First-principles data

At the DFT (LDA) level, tetragonal (P42/nmc) Hf0.5Zr0.5O2 with La on 6.25% of the cation sites, Gd on 6.25% of the cation sites and compensating vacancies on 3.12% of the O sites (stress-free, one quasi-random Hf14Zr14La2Gd2O62 cell) (remark: not checked against measurements) shows a shortest pseudocubic lattice parameter of 5.081 Å, an intermediate pseudo-cubic cell parameter of 5.082 Å and a max(apc, bpc, cpc) of 5.114 Å.